* layer of atomic N on the (111) facet of Cu, 9.9 N atoms/nm²: BEEF-vdW on rescaled rev-vdW-DF2 geometries (remark: the same calculation in rev-vdW-DF2 missed its lab check on pure metals; the layer reconstructs the surface, and other reconstructions may be lower; metastable, as a structure with two adatoms bonded lies lower) mean adsorption energy per N atom, N taken from gaseous NH$_3$ minus 3/2 H$_2$, negative if exothermic 2.85 eV
* layer of N adatoms on Si-terminated NbSi$_2$(10-12), 4.9 N atoms/nm²: RPBE on rescaled rev-vdW-DF2 geometries (remark: the same calculation in rev-vdW-DF2 missed its lab check on pure metals) mean adsorption energy per N atom, N taken from gaseous NH$_3$ minus 3/2 H$_2$, negative if exothermic 0.20 eV